Computed values

formula; space group; system; theory; result
rhombohedral Ag₂Cu₅ intermetallic; No. 166; (0001) facet, 14.8 Å film; r2SCAN; surface energy γ 0.8 J m-2
TaW₄Mo₄ intermetallic; -; (100) film, about 10 Å thick (on the ordered crystal's own axes), with Nb for the outermost Mo; PBEsol; "⟨dNN⟩ 2.673 angstrom; height difference Δz between the highest and lowest atoms 7.936 angstrom; substituent–host NN distance in the slab 2.614 angstrom"
monoclinic LaZrNbN₃ (lanthanum zirconium niobium nitride); No. 11; -; r2SCAN; enthalpy of formation -1.6 eV per atom
HfW2MoSi7As; Amm2; close pair; r2SCAN; near-Fermi-level density of states (DOS, window half-width ≈ 0.4 eV) 0.251 states/eV per atom